With HSE06-D3(BJ)//r2SCAN+rVV10, we obtain for the reaction Si2Cl6 → SiCl3* + SiCl3* (dissociative adsorption; SiCl3 = trichlorosilyl) on InAs(110) clean surface (1.57 nm² supercell) (remark: not checked against measurements) an adsorption energy of the reactant before it reacts (negative values mean binding) of -1.26 eV and a reaction energy from separated reactants to product of -1.83 eV. Calculations on the reaction H2S(g) → SH* + H* (dissociative adsorption) at neighbouring atoms of two dimers in one row (bare Ge and bare Ge) on clean Ge(001) 2×1 (2.56 nm² supercell) with r2SCAN+rVV10 (remark: not checked against measurements) yield an adsorption energy of the reactant before it reacts (negative values mean binding) of -0.79 eV and a reaction energy from separated reactants to product of -1.52 eV. Calculations on the reaction Co(CO)3(NO) → Co(CO)2(NO)* + CO (neutral ligand's displacement) on hydroxylated α-Al2O3 substrate, (0001) face, bridging OH site density 15.3 nm⁻² (1.37 nm² supercell) with RPBE//r2SCAN+rVV10 (remark: not checked against measurements) yield an adsorption energy of the reactant before it reacts (negative values mean binding) of 0.34 eV, an E_rxn (separated products vs. separated reactants) of 1.24 eV, an overall reaction energy at the best site found, separated reactants to separated products of 1.24 eV, an E_rxn with the gaseous product still adsorbed, relative to the separated reactants of 1.32 eV and an energy of desorption of the gaseous product of -0.08 eV. With r2SCAN+rVV10, we obtain for the reaction O-H* + SiH3Cl → O-SiH3* + HCl (first ligand exchange) on α-cristobalite SiO2(101) with 4.9 single silanols per nm² (1.63 nm² cell) (remark: not checked against measurements) a ΔE_ads of the pre-reaction complex (negative when bound) of -0.38 eV, an energy of reaction ΔE_r (reactants and products both separated) of -0.02 eV, a reaction energy ΔE at the best site sampled, with reactants and products at infinite separation of -0.14 eV, a net energy change for adsorption plus surface reaction, starting from separated reactants and excluding product desorption of -0.34 eV and a volatile by-product desorption energy of 0.32 eV. Calculations on the reaction O-H* + Ta(NtBu)(NEt2)3 → O-Ta(NtBu)(NEt2)2* + HNEt2 (first ligand exchange) on hydroxylated monoclinic ZrO2(001) with 7.5 bridging OH/nm² (1.07 nm² supercell) with r2SCAN+rVV10 (remark: not checked against measurements) yield an adsorption energy of the reactant before it reacts (negative values mean binding) of -1.66 eV, an E_rxn (separated products vs. separated reactants) of -0.96 eV, an overall reaction energy at the best site found, separated reactants to separated products of -2.57 eV, an E_rxn with the gaseous product still adsorbed, relative to the separated reactants of -1.87 eV and an energy of desorption of the gaseous product of 0.91 eV. With rev-vdW-DF2//r2SCAN+rVV10, we obtain for the reaction Si-H* + Zr(NMe2)4 → Si-NMe2* + ZrH(NMe2)3 (ligand's swap with surface hydrogen) on Si(100)-2×1 slab with the dangling bond of every dimer atom saturated by one H (cell area 1.18 nm²) (remark: not checked against measurements) a ΔE_ads of the pre-reaction complex (negative when bound) of -0.69 eV, an energy of reaction ΔE_r (reactants and products both separated) of 0.40 eV, a net energy change for adsorption plus surface reaction, starting from separated reactants and excluding product desorption of -0.59 eV and a volatile by-product desorption energy of 0.99 eV. With r2SCAN+rVV10, we obtain for the reaction H2O(g) + H* → OH* + H2(g) (exchange with a surface group; the molecule's H atom bonds to the surface group's H atom, and the rest of the molecule stays on the surface) at a surface In atom on otherwise adsorbate-free InN(10-10) surface (1.61 nm² supercell) (remark: not checked against measurements) an adsorption energy of the reactant before it reacts (negative values mean binding) of -0.92 eV, an E_rxn (separated products vs. separated reactants) of -0.40 eV, an E_rxn with the gaseous product still adsorbed, relative to the separated reactants of -0.49 eV and an energy of desorption of the gaseous product of 0.10 eV. Calculations on the etch step (*Si)GeF3 + HF(g) → *SiH + GeF4(g) (HF breaking the last Ge-Si back bond; once the site has reacted with 2 F2) on Si0.5Ge0.5(100)-(2×1), with one F on each dimer atom (at the Ge that starts bonded to F at 1.70, F at 1.76, F at 1.76, F at 2.27 and Si at 2.37 Å, whose 2.37 Å bond breaks, 1.22 nm² cell) with rev-vdW-DF2//r2SCAN+rVV10 (remark: not checked against measurements; one random arrangement of the alloy) yield a ΔE_ads prior to reaction (< 0 when bound) of -0.29 eV.